compound	symmetry	system	theory	remark	result
La2Mn2O3Se2	I4/mmm	(100) surface, 8.1 Å film	WC	not the ground state	vacuum work function 3.12 eV
HfZrCSb	P-3m1, trigonal	-	r2SCAN+SOC	-	average DOS within approximately ±0.4 eV of the Fermi level 0.455 states/eV per atom
CuAu$_5$Sn$_4$	I4, tetragonal	(110) slab, 17.8 Å slab	BLYP	-	vacuum work function 3.85 eV
MoSiGe	P3$_2$12, trigonal	-	HSE06 hybrid DFT	-	calculated E$_{gap}$ 0.52 eV
TiNb$_3$S$_8$	P-3m1, trigonal	-	optPBE-vdW	-	formation energy per atom -1.26 eV/atom
cubic spinel ZnGa$_2$O$_4$	-	rhodium replacing zinc ($\mathrm{Rh_{Zn}}$), on 1 of 4 sublattice sites	r2SCAN meta-GGA	-	net spin magnetization integrated over the cell 3 Bohr magnetons; largest atomic spin magnetic moment 2.011 Bohr magnetons
Ti$_2$RuPtBi$_2$	I-42d, tetragonal	-	DFT-LDA	doubtful: it includes the strain energy of another functional's geometry	formation energy per atom -0.35 eV/atom
Sn$_2$GeTe$_4$	P-1, triclinic	neutral interstitial krypton atom ($\mathrm{Kr_{i}}$), relative to the pure elements, supercell of 35 atoms	DFT (PBEsol)	-	defect formation enthalpy ΔH$_f$ 2.24 eV
Pt$_2$PdB	Cmcm, orthorhombic	(110) slab, 9.7 Å slab	vdW-DF2	doubtful: it includes the strain energy of another functional's geometry	surface formation energy 1.09 J/m²
ordered Ge$_{0.5}$Si$_{0.5}$C	R3m, rhombohedral	-	rev-vdW-DF2	-	calculated widest DOS gap near the Fermi level E$_F$ 0.406 eV; calculated HOMO-LUMO energy gap ΔE$_{HL}$ 0.406 eV
BaSc$_2$Se$_4$O$_{12}$	P-1, triclinic	neutral selenium interstitial ($\mathrm{Se_{i}}$), 38 atoms/cell	B3PW91	-	calculated widest DOS gap near the Fermi level E$_F$ 3.907 eV; calculated HOMO-LUMO energy gap ΔE$_{HL}$ 3.907 eV
CaPt$_6$B$_2$	P6/mmm, hexagonal	(10-11) slab, 3.6 Å slab	DFT (PBEsol)	-	average DOS within approximately ±0.2 eV of the Fermi level 0.500 states/eV per atom
AuNiBi$_2$	P-3m1, trigonal	-	vdW-DF3-opt1	-	average DOS within approximately ±0.2 eV of the Fermi level 0.468 states/eV per atom; ⟨v$_F$⟩ 6.176 10⁵ m/s
Ta5NbW3Ru3	Pm	neutral Ru vacancy (site 1 of 3), 24-atom cell	HSE06 hybrid DFT	doubtful: the average over energy may be far from the value at the Fermi level itself, and can even change the other way	average DOS within approximately ±0.4 eV of the Fermi level 0.320 states/eV per atom
ordered Mg$_{0.5}$Zn$_{0.5}$Ag	Fm-3m, cubic	(110) slab, 11.3 Å slab	r2SCAN meta-GGA	-	mean NN distance 2.757 Å; film thickness measured between the outermost atomic centers 9.383 Å; shortest interatomic distance 2.735 Å
TaNbCN	P3m1, trigonal	antimony replacing tantalum ($\mathrm{Sb_{Ta}}$) (next to 6 C), on 1 of 12 sublattice sites	EV93	-	average DOS within approximately ±0.4 eV of the Fermi level 0.381 states/eV per atom
Pt4CuSn	C2/m	(010) surface, 9.4 Å film	HSE06 hybrid DFT	doubtful: it includes the strain energy of another functional's geometry	surface formation energy 1.86 J/m²
La$_3$Ni$_2$N$_3$P$_2$	I4/mmm, tetragonal	-	r2SCAN+rVV10	-	average DOS within approximately ±0.4 eV of the Fermi level 0.288 states/eV per atom
Pd3Se2	Cmcm	-	HISS	-	calculated E$_{gap}$ 0.00 eV
Pb$_3$S$_2$Se	P2$_1$/m, monoclinic	(010) slab, 9.0 Å slab	HSE06 hybrid DFT	doubtful: the cells may differ in a second way, such as a distortion that only some of them made, so their differences needn't come from the stated change	calculated E$_{gap}$ 1.42 eV
Rb$_2$Cu$_2$STe	Amm2, orthorhombic	-	r2SCAN meta-GGA	-	lattice parameter a 5.083 Å; b lattice parameter 5.319 Å; lattice parameter c 15.28 Å
MgCu$_2$Zn$_4$	R-3m, rhombohedral	(0001) slab, 6.2 Å slab	PBEsol+D3(BJ)	doubtful: it includes the strain energy of another functional's geometry	surface formation energy 1.84 J/m²
Ti3MoRh2	P4/mmm	(110) surface, 8.8 Å film	vdW-DF3-opt1	-	average DOS within approximately ±0.2 eV of the Fermi level 0.920 states/eV per atom
ZrS3	P21/m	Co substituting for S (site 1 of 3), 1 in 24	rVV10	-	net spin magnetization integrated over the cell 1 Bohr magnetons; largest atomic spin magnetic moment 1.048 Bohr magnetons